Computed values

| Compound | Space group | Functional | Remark | Formation energy [eV per atom] |
|---|---|---|---|---|
| Co5 Mo1 | Cmmm | HSE06 hybrid DFT | doubtful: it relaxed to a cell whose proportions differ from the given one's by over 8% | 0.09 |
| As1 P3 Sb4 Ti8 | I4/mmm | HSE06 hybrid DFT | - | -0.62 |
| MgHg3S4 | R3m | MACE-MPA-0+D3(BJ) (machine-learned potential) | - | -0.52 |
| Au2 In1 Ti1 | P4/mmm | SevenNet-l3i5 (machine-learned potential) | doubtful: it relaxed to a cell whose proportions differ from the given one's by over 8% | -0.36 |
| In7 Li1 | Fm-3m | r2SCAN meta-GGA | - | -0.09 |
| F6 Hg1 Re1 | R-3 | DFT (PBEsol) | - | -1.84 |
| Al7 Ca2 Cd1 Ir2 | P2/m | DFT (PBEsol) | - | -0.49 |
| ordered Mg0.5Cd0.5Ag | P4/mmm | RPA@r²SCAN | - | -0.15 |
| Be1 Cd3 S2 Se2 | R3m | HSE06 hybrid DFT | - | -0.74 |
| Pt3Ni3Cd2 | Pmmm | DFT (PBEsol) | - | -0.06 |
| Mn1 Ru1 V4 | P4/mmm | MACE-MPA-0 (machine-learned potential) | - | -0.29 |
| Hf3 N1 Sb1 | Pm-3m | TM | - | -0.78 |